First-principles data

According to r²SCAN+rVV10, the reaction ZrCl4 → ZrCl3* + Cl* (dissociative adsorption) on bare Si(100), with buckled dimers (p(2×2)) (1.18 nm² cell) has a final-state Zr–Si bond length (new bond) of 2.67 Å and a final-state Cl–Si bond length (new bond) of 2.08 Å.